Calculated properties

According to r2SCAN meta-GGA, Y3MgN (Cmmm) has an electrons per atom (filled shells, Y 4d) of 2.0, a band centre from the Fermi level (filled shells, Y 4d) of -1.44 eV, an electrons per atom (filled shells, N 2p) of 4.2 and a band centre from the Fermi level (filled shells, N 2p) of -3.67 eV.
At the r2SCAN meta-GGA level, WRh5 (Amm2) shows an electrons per atom (filled shells, W 5d) of 4.8, a band centre from the Fermi level (filled shells, W 5d) of -3.41 eV, an electrons per atom (filled shells, Rh 4d) of 8.2 and a band centre from the Fermi level (filled shells, Rh 4d) of -3.20 eV.
At the r2SCAN meta-GGA level, GdYW2Si2C (Cm) shows an electrons per atom (filled shells, Gd 5d) of 2.2, an electrons per atom (filled shells, Gd 4f) of 7.0, a band centre from the Fermi level (filled shells, Gd 4f) of -5.00 eV, an electrons per atom (filled shells, Y 4d) of 2.1, a band centre from the Fermi level (filled shells, Y 4d) of -2.72 eV and an electrons per atom (filled shells, W 5d) of 5.0.
According to r2SCAN meta-GGA, BaCa(CO3)2 (P21/m) has an electrons per atom (filled shells, Ba 5p) of 6.0, a band centre from the valence band top (filled shells, Ba 5p) of -10.73 eV, an electrons per atom (filled shells, C 2p) of 1.4, a band centre from the valence band top (filled shells, C 2p) of -5.97 eV, an electrons per atom (filled shells, O 2p) of 4.9 and a band centre from the valence band top (filled shells, O 2p) of -3.16 eV.
At the r2SCAN meta-GGA level, K2Be5As4 (Cmcm) shows an electrons per atom (filled shells, K 3p) of 6.0, a band centre from the valence band top (filled shells, K 3p) of -14.47 eV, an electrons per atom (filled shells, As 4s) of 1.3, a band centre from the valence band top (filled shells, As 4s) of -10.77 eV, an electrons per atom (filled shells, As 4p) of 3.8 and a band centre from the valence band top (filled shells, As 4p) of -2.84 eV.
According to r²SCAN+rVV10, Tl3La2NdSe6 (C2/m) has an electrons per atom (filled shells, Tl 6s) of 1.9, a band centre from the valence band top (filled shells, Tl 6s) of -4.60 eV, an electrons per atom (filled shells, Tl 6p) of 0.9, an electrons per atom (filled shells, La 5d) of 1.8, an electrons per atom (filled shells, La 4f) of 0.2 and a band centre from the valence band top (filled shells, La 4f) of -1.59 eV.
At the r2SCAN meta-GGA level, RbSc(SO4)2 (P-3m1) shows an electrons per atom (filled shells, Rb 4p) of 6.0, a band centre from the valence band top (filled shells, Rb 4p) of -7.89 eV, an electrons per atom (filled shells, Sc 3d) of 1.2, a band centre from the valence band top (filled shells, Sc 3d) of -4.12 eV, an electrons per atom (filled shells, S 3p) of 1.2 and a band centre from the valence band top (filled shells, S 3p) of -6.05 eV.
According to r2SCAN meta-GGA, Pb5MgTi2Nb2O15 (Cm) has an electrons per atom (filled shells, Pb 6s) of 1.9, a band centre from the valence band top (filled shells, Pb 6s) of -5.55 eV, an electrons per atom (filled shells, Pb 6p) of 0.9, a band centre from the valence band top (filled shells, Pb 6p) of -3.34 eV, an electrons per atom (filled shells, Ti 3d) of 2.0 and a band centre from the valence band top (filled shells, Ti 3d) of -3.42 eV.